Computed values

Q: What does GGA-PBEsol give for MgZnSe2 in P4/mmm?
A: The mean Fermi velocity is 3.555 10⁵ m/s.

Task: estimate the PW91 result for InBi in P4/nmm (remark: doubtful).
Answer: mean Fermi velocity 6.658 10⁵ m/s

Q: What does GGA-PBE give for CuAl3 in R-3m (remark: doubtful)?
A: The mean Fermi velocity is 10.17 10⁵ m/s.

Task: estimate the GGA-PBEsol result for Ga2NAs in R3m (remark: doubtful).
Answer: mean Fermi velocity 4.491 10⁵ m/s

Task: estimate the GGA-PBEsol result for rock-salt nickel monohydride.
Answer: mean Fermi velocity 4.332 10⁵ m/s

Q: What does PW91 give for CsCl-type MgRh in Pm-3m?
A: The mean Fermi velocity is 6.128 10⁵ m/s.

Q: What does PBE+D3(BJ) give for titanium disulphide in P-3m1?
A: The mean Fermi velocity is 3.345 10⁵ m/s.

Q: What does WC give for hafnium(III) nitride in P63/mmc (remark: doubtful)?
A: The mean Fermi velocity is 5.075 10⁵ m/s.

Task: estimate the vdW-DF-C09 result for InGaNSb in R3m (remark: doubtful).
Answer: mean Fermi velocity 4.579 10⁵ m/s

Q: What does GGA-PBEsol give for TeS3 in Im-3m (remark: doubtful)?
A: The mean Fermi velocity is 11.39 10⁵ m/s.

Q: What does GGA-PBEsol give for HfZrN2 in P-6m2 (remark: doubtful)?
A: The mean Fermi velocity is 4.745 10⁵ m/s.

Q: What does r²SCAN give for hexagonal close-packed nickel (remark: doubtful)?
A: The mean Fermi velocity is 2.424 10⁵ m/s.

Q: What does LDA give for Ga in Cmce (remark: doubtful)?
A: The mean Fermi velocity is 7.206 10⁵ m/s.